| compound | case | functional | remark | result |
|---|---|---|---|---|
| Bi cluster of 3 atoms on the Si(111) surface, each top Si site bearing a single CH$_3$ | lowest total energy among the structures sampled, no cluster-surface reaction | DFT (PBEsol) | the same calculation in r2SCAN+rVV10 missed its lab check | E$_b$/n relative to isolated adatoms (positive = attractive) 1.83 eV; ΔE for detaching one adatom to infinite separation on the surface 2.46 eV; per-atom atomization energy of the supported cluster, to free atoms and the bare surface 1.89 eV |
| Au_2/β-Si$_3$N$_4$(10$\bar{1}$0), NH$_2$ density 4.5 nm⁻², NH density 4.5 nm⁻² | lowest total energy among the structures sampled, no cluster-surface reaction | rev-vdW-DF2 | the same calculation in r2SCAN+rVV10 missed its lab check; may include a change of the surface itself | E$_b$/n relative to isolated adatoms (positive = attractive) 1.29 eV; ΔE for detaching one adatom to infinite separation on the surface 2.59 eV; E$_{form}$ per atom (vs. bulk metal) 0.92 eV; per-atom atomization energy of the supported cluster, to free atoms and the bare surface 2.45 eV |
| Zn 2-mer on clean Ge(100) reconstructed p(2×2) with buckled dimers | lowest total energy among the structures sampled, no cluster-surface reaction | r2SCAN+rVV10 | this method missed its lab check; may include a change of the surface itself | E$_b$/n relative to isolated adatoms (positive = attractive) 0.12 eV; ΔE for detaching one adatom to infinite separation on the surface 0.25 eV; E$_{form}$ per atom (vs. bulk metal) 0.31 eV; per-atom atomization energy of the supported cluster, to free atoms and the bare surface 1.38 eV |
| 4-atom Zn cluster on TiN(111) terminated by a complete NH layer at the positions of the next N layer | lowest total energy among the structures sampled, no cluster-surface reaction | RPBE | the same calculation in r2SCAN+rVV10 missed its lab check; a cluster changed between flat and heaped in this method; an idealized termination | E$_b$/n relative to isolated adatoms (positive = attractive) 0.12 eV; E$_{form}$ per atom (vs. bulk metal) 0.62 eV; per-atom atomization energy of the supported cluster, to free atoms and the bare surface 0.12 eV |
| Ti_n cluster (n = 2) on a 4H-SiC(0001) slab with all top Si atoms singly H-terminated | lowest-energy motif found, surface reactions not excluded | rev-vdW-DF2 | the same calculation in r2SCAN+rVV10 missed its lab check; it reacts with the surface, and a lower structure may well be missing | E$_b$/n relative to isolated adatoms (positive = attractive) 1.18 eV |
| 3-atom Sb nanocluster on a single-layer 1T-HfS$_2$ nanosheet | lowest total energy among the structures sampled, no cluster-surface reaction | rev-vdW-DF2 | the same calculation in r2SCAN+rVV10 missed its lab check | E$_b$/n relative to isolated adatoms (positive = attractive) 1.53 eV; ΔE for detaching one adatom to infinite separation on the surface 2.46 eV; per-atom atomization energy of the supported cluster, to free atoms and the bare surface 2.32 eV |
| Cu_3 cluster on the clean m-WO$_3$(001) surface | lowest total energy among the structures sampled, no cluster-surface reaction | rev-vdW-DF2 | the same calculation in r2SCAN+rVV10 missed its lab check | E$_b$/n relative to isolated adatoms (positive = attractive) -0.38 eV; ΔE for detaching one adatom to infinite separation on the surface -0.24 eV; E$_{form}$ per atom (vs. bulk metal) 0.84 eV; per-atom atomization energy of the supported cluster, to free atoms and the bare surface 2.75 eV |
| Rh_4 cluster on the clean m-ZrO$_2$($\bar{1}$11) surface | lowest total energy among the structures sampled, no cluster-surface reaction | DFT (PBEsol) | the same calculation in r2SCAN+rVV10 missed its lab check; rests on an intact structure that is metastable against reacting with the surface | E$_b$/n relative to isolated adatoms (positive = attractive) 1.21 eV; ΔE for detaching one adatom to infinite separation on the surface 2.25 eV |
| a 5-atom Pd cluster on monolayer MoSe2 | lowest form found, unreacted with the surface | rev-vdW-DF2 | the same calculation in r2SCAN+rVV10 missed its lab check | E$_b$/n relative to isolated adatoms (positive = attractive) 0.32 eV; ΔE for detaching one adatom to infinite separation on the surface 0.53 eV; E$_{form}$ per atom (vs. bulk metal) 1.54 eV; per-atom atomization energy of the supported cluster, to free atoms and the bare surface 2.49 eV; reaction energy for dissociation into adsorbed fragments of 3 and 2 atoms 0.96 eV |
| 2-atom Ta nanocluster on a single-layer 1T-SnS$_2$ nanosheet | lowest-energy motif found, surface reactions not excluded | r2SCAN+rVV10 | this method missed its lab check; it reacts with the surface, and a lower structure may well be missing; the program warned about an electronic state | E$_b$/n relative to isolated adatoms (positive = attractive) 0.84 eV |
| Sb_4 cluster on clean Si-Co-Si-trilayer-terminated CoSi$_2$(111) | lowest total energy among the structures sampled, no cluster-surface reaction | RPBE | the same calculation in r2SCAN+rVV10 missed its lab check | E$_b$/n relative to isolated adatoms (positive = attractive) -0.25 eV; ΔE for detaching one adatom to infinite separation on the surface -0.55 eV; per-atom atomization energy of the supported cluster, to free atoms and the bare surface 3.03 eV; reaction energy for dissociation into adsorbed fragments of 2 and 2 atoms 0.12 eV |
| 4-atom Nb cluster on the bare α-Al$_2$O$_3$(0001) surface | lowest total energy among the structures sampled, no cluster-surface reaction | DFT (PBEsol) | the same calculation in r2SCAN+rVV10 missed its lab check; the flat form isn't level | E$_b$/n relative to isolated adatoms (positive = attractive) 1.96 eV; ΔE for detaching one adatom to infinite separation on the surface 2.63 eV; E$_{form}$ per atom (vs. bulk metal) 2.25 eV; reaction energy for dissociation into adsorbed fragments of 2 and 2 atoms 3.87 eV |
| Fe_2 on clean NiSi(010) (space group Pnma, b shortest) | lowest-energy motif found, surface reactions not excluded | RPBE | the same calculation in r2SCAN+rVV10 missed its lab check; may include a change of the surface itself; it reacts with the surface, and a lower structure may well be missing; the thin slab distorts; the surface is metastable, as it has a lower form | E$_b$/n relative to isolated adatoms (positive = attractive) 0.07 eV; E$_{form}$ per atom (vs. bulk metal) -0.03 eV; per-atom atomization energy of the supported cluster, to free atoms and the bare surface 4.30 eV |
| Ni_6 cluster on the clean TaC(100) surface | lowest total energy among the structures sampled, no cluster-surface reaction | RPBE | the same calculation in r2SCAN+rVV10 missed its lab check | E$_b$/n relative to isolated adatoms (positive = attractive) 0.68 eV; ΔE for detaching one adatom to infinite separation on the surface 0.78 eV; E$_{form}$ per atom (vs. bulk metal) 0.46 eV; per-atom atomization energy of the supported cluster, to free atoms and the bare surface 3.67 eV; reaction energy for dissociation into adsorbed fragments of 4 and 2 atoms 0.48 eV; reaction energy for dissociation into adsorbed fragments of 3 and 3 atoms 0.71 eV |
| Co_3 cluster on Mo(110) with a 1/2 ML (2×1) O overlayer in threefold hollows | lowest-energy motif found, surface reactions not excluded | RPBE | the same calculation in r2SCAN+rVV10 missed its lab check; it reacts with the surface, and a lower structure may well be missing | E$_b$/n relative to isolated adatoms (positive = attractive) 0.36 eV; E$_{form}$ per atom (vs. bulk metal) 1.15 eV; per-atom atomization energy of the supported cluster, to free atoms and the bare surface 3.20 eV |
| Al_4/ML-MoTe$_2$ (ML = monolayer) | lowest total energy among the structures sampled, no cluster-surface reaction | DFT (PBEsol) | the same calculation in r2SCAN+rVV10 missed its lab check | E$_b$/n relative to isolated adatoms (positive = attractive) 0.72 eV; ΔE for detaching one adatom to infinite separation on the surface 1.60 eV; E$_{form}$ per atom (vs. bulk metal) 1.52 eV; per-atom atomization energy of the supported cluster, to free atoms and the bare surface 2.29 eV; reaction energy for dissociation into adsorbed fragments of 2 and 2 atoms 1.88 eV |
| Re_5 on the (101) face of α-cristobalite SiO$_2$, single silanol number 4.9 OH/nm² | lowest total energy among the structures sampled, no cluster-surface reaction | DFT (PBEsol) | the same calculation in r2SCAN+rVV10 missed its lab check; may include a change of the surface itself; rests on an intact structure that is metastable against reacting with the surface | E$_b$/n relative to isolated adatoms (positive = attractive) 4.33 eV; ΔE for detaching one adatom to infinite separation on the surface 5.46 eV; E$_{form}$ per atom (vs. bulk metal) 4.11 eV; per-atom atomization energy of the supported cluster, to free atoms and the bare surface 4.68 eV; reaction energy for dissociation into adsorbed fragments of 3 and 2 atoms 6.31 eV |
| Mn_6 cluster on the clean ZrN(100) surface | lowest total energy among the structures sampled, no cluster-surface reaction | r2SCAN+rVV10 | this method missed its lab check | E$_b$/n relative to isolated adatoms (positive = attractive) 0.64 eV; ΔE for detaching one adatom to infinite separation on the surface 0.51 eV; per-atom atomization energy of the supported cluster, to free atoms and the bare surface 2.76 eV; reaction energy for dissociation into adsorbed fragments of 4 and 2 atoms 0.96 eV; reaction energy for dissociation into adsorbed fragments of 3 and 3 atoms 1.65 eV |
| a 2-atom Mg cluster on bare GaAs(110) | lowest form found, unreacted with the surface | r2SCAN+rVV10 | this method missed its lab check | E$_b$/n relative to isolated adatoms (positive = attractive) -0.17 eV; ΔE for detaching one adatom to infinite separation on the surface -0.34 eV; E$_{form}$ per atom (vs. bulk metal) 0.35 eV; per-atom atomization energy of the supported cluster, to free atoms and the bare surface 1.46 eV |
| a 5-atom Re cluster on Ir(111) | lowest form found, unreacted with the surface | RPBE | the same calculation in r2SCAN+rVV10 missed its lab check | E$_b$/n relative to isolated adatoms (positive = attractive) 0.87 eV; ΔE for detaching one adatom to infinite separation on the surface 1.37 eV; E$_{form}$ per atom (vs. bulk metal) 1.29 eV; per-atom atomization energy of the supported cluster, to free atoms and the bare surface 5.75 eV; reaction energy for dissociation into adsorbed fragments of 3 and 2 atoms 1.75 eV |